Calculated properties

PBEsol gives CHf₂Te (space group No. 166) a phonon-limited resistivity at 300 K of 29.2 μΩ cm. PBEsol predicts that the Ti-Ag-Zn compound Ti₄AgZn (space group No. 123) has a phonon-limited resistivity at 300 K of 60.5 μΩ cm. r2SCAN gives Ti3C2Ga (space group P63/mmc) a phonon-limited resistivity at 300 K of 18.6 μΩ cm. PBEsol gives the Pt-Cu-Al compound PtCuAl (space group No. 44) a phonon-limited resistivity at 300 K of 6.9 μΩ cm. Experiment gives Si2Ta (P6422) a resistivity of 46 μΩ cm (silicide on bulk Si). PBEsol predicts that C40 Si₂Ta has a phonon-limited resistivity at 300 K of 31.8 μΩ cm. In the lab, unstrained Sn (β, I41/amd) shows a resistivity of 12 μΩ cm (293.15 K). r2SCAN gives beta-Sn ((100) in-plane biaxial strain of -1.2%) a phonon-limited resistivity at 300 K of 9.9 μΩ cm. r2SCAN gives titanium silver antimonide (TiAg₂Sb) (space group No. 123) (lattice fixed to that of TiCu₂Sb) a phonon-limited resistivity at 300 K of 10.7 μΩ cm. PBEsol gives BaPdZnAl (space group R3m) a phonon-limited resistivity at 300 K of 44.0 μΩ cm. r2SCAN predicts that CNNbTa (space group No. 44) has a phonon-limited resistivity at 300 K of 48.4 μΩ cm. PBEsol predicts that Al₃Cu₂Sc₂ZnZr (space group No. 38) has a phonon-limited resistivity at 300 K of 114.5 μΩ cm. PBEsol predicts that Ta2GaC (space group R-3m) has a phonon-limited resistivity at 300 K of 24.3 μΩ cm. PBEsol predicts that NiGaAs (space group F-43m) has a phonon-limited resistivity at 300 K of 15.3 μΩ cm.